Q: What does LDA give for Ir2Cu3Al3 (11-20) (P3m1, No. 156) (film 10.4 angstroms in thickness)?
A: The density of states within about 0.2 eV of the Fermi energy is 0.421 states/eV per atom.

Q: What does rMS-RPBEl give for Ti3PdNi2 (P4/mmm, No. 123)?
A: The density of states within about 0.2 eV of the Fermi energy is 1.317 states/eV per atom.

Task: estimate the PBEsol result for the (11-20) surface of La4InGa3 (R-3m) (10.6 Å film) (remark: doubtful: the cells may differ in a second way, such as a distortion that only some of them made, so their differences needn't come from the stated change).
Answer: density of states within about 0.2 eV of the Fermi energy 0.802 states/eV per atom

Q: What does HSE06 give for the (010) surface of TiAl5 (C2/m) (17.1 Å film)?
A: The density of states within about 0.2 eV of the Fermi energy is 0.400 states/eV per atom.

Task: estimate the r2SCAN result for Sc3NiCu2 (Cmmm, No. 65).
Answer: density of states within about 0.2 eV of the Fermi energy 0.656 states/eV per atom

Q: What does PBEsol give for NiGe4 (101) (P4/nbm, No. 125) (film 7.6 angstroms in thickness) (remark: doubtful)?
A: The density of states within about 0.2 eV of the Fermi energy is 0.308 states/eV per atom.

Task: estimate the PBEsol result for Y5Zn (110) (P4/mmm, No. 123) (film 5.0 angstroms in thickness).
Answer: density of states within about 0.2 eV of the Fermi energy 2.049 states/eV per atom

Task: estimate the rVV10 result for a nanosheet of SbSe2 (P-3m1, No. 164) (number of layers: 5).
Answer: density of states within about 0.2 eV of the Fermi energy 0.659 states/eV per atom

Q: What does HSE06 give for CaScSe2 (R-3m, No. 166)?
A: The density of states within about 0.2 eV of the Fermi energy is 0.387 states/eV per atom and the mean Fermi speed is 5.775 10⁵ m/s.

Task: estimate the r2SCAN result for a film, in (0001) orientation, of Co2Si3 (approx. thickness 9 Å, Ge instead of the outermost Si).
Answer: density of states within about 0.2 eV of the Fermi energy 0.680 states/eV per atom

Q: What does PBEsol+SOC give for FePdP (P4/nmm, No. 129)?
A: The density of states within about 0.2 eV of the Fermi energy is 0.920 states/eV per atom.

Task: estimate the LDA result for Sc2Zn2Sn (100) (P4/mbm, No. 127) (film 6.8 angstroms in thickness).
Answer: density of states within about 0.2 eV of the Fermi energy 0.777 states/eV per atom

Q: What does LDA give for Ti5Co4Cu (P4/mmm, No. 123)?
A: The density of states within about 0.2 eV of the Fermi energy is 1.335 states/eV per atom, the spin polarization around the Fermi energy is 1.37 % and the largest atomic spin magnetic moment is 0.175 μ_B.

Q: What does r2SCAN give for the (10-10) surface of HfCu2Al (P63/mmc) (3.6 Å film)?
A: The density of states within about 0.2 eV of the Fermi energy is 0.816 states/eV per atom.

Q: What does r2SCAN give for MnAl2 (010) (Fddd, No. 70) (film 9.8 angstroms in thickness)?
A: The density of states within about 0.2 eV of the Fermi energy is 0.564 states/eV per atom, the spin polarization around the Fermi energy is -38.76 % and the largest atomic spin magnetic moment is 3.547 μ_B.

Q: What does HSE12s give for the (11-20) surface of Ag3Cu2Al3 (R3m) (4.2 Å film) (remark: doubtful)?
A: The density of states within about 0.2 eV of the Fermi energy is 0.315 states/eV per atom.